| compound | symmetry | case | method | result | experiment |
|---|---|---|---|---|---|
| V2Al5Fe | Cmmm | - | DFT-PBEsol | density of states N(E) averaged over approximately E_F ± 0.2 eV 0.661 states/eV per atom; spin polarization near the Fermi level -8.65 %; largest single-site spin moment (m_max) 2.515 Bohr magnetons | - |
| Cs3O4F | I4/mmm | - | DFT-r2SCAN | density of states N(E) averaged over approximately E_F ± 0.2 eV 1.596 states/eV per atom | - |
| VRh | Pmma | - | DFT-PBEsol | density of states N(E) averaged over approximately E_F ± 0.2 eV 1.410 states/eV per atom; average band velocity magnitude at E_F 2.800 10⁵ m/s | - |
| TiCu2Al | Fm-3m | - | DFT-r2SCAN | density of states N(E) averaged over approximately E_F ± 0.2 eV 0.406 states/eV per atom; average band velocity magnitude at E_F 5.191 10⁵ m/s; Hill shear modulus 66.79 GPa; Hill Young's modulus E_H 174.4 GPa; elastic tensor component C11 191.4 GPa; elastic tensor component C12 128.4 GPa | - |
| Ga4BN2As3 | R3m | on the lattice of Ga4BN2P3 | DFT-r2SCAN | density of states N(E) averaged over approximately E_F ± 0.2 eV 0.118 states/eV per atom | - |
| D022 Ni3Al | - | - | DFT-PBEsol | density of states N(E) averaged over approximately E_F ± 0.2 eV 1.266 states/eV per atom; average band velocity magnitude at E_F 1.826 10⁵ m/s; Hill shear modulus 76.01 GPa; Hill Young's modulus E_H 202.6 GPa; ΔE relative to Pm-3m 35.80 meV per atom; Poisson's ratio (Voigt–Reuss–Hill average) 0.333 | Ni3Al (L1_2, Pm-3m): shear modulus 77.8 GPa, Young's modulus 203.1 GPa; Ni3Al (Pm-3m): Poisson's ratio 0.305 (polycrystal, 298 K) |
| Ni2Cu | P-3m1 | +0.75% biaxial strain in the (0001) plane | DFT-PBEsol | density of states N(E) averaged over approximately E_F ± 0.2 eV 1.369 states/eV per atom; average band velocity magnitude at E_F 2.433 10⁵ m/s; spin polarization near the Fermi level -68.53 %; largest single-site spin moment (m_max) 0.447 Bohr magnetons; E_MCA (positive: easy axis, negative: easy plane) -0.069 meV per atom; E_MCA/V (easy axis positive) -1.034 MJ/m³ | - |
| rock-salt GaP | Fm-3m | - | WC+SOC | density of states N(E) averaged over approximately E_F ± 0.2 eV 0.530 states/eV per atom; average band velocity magnitude at E_F 8.268 10⁵ m/s | - |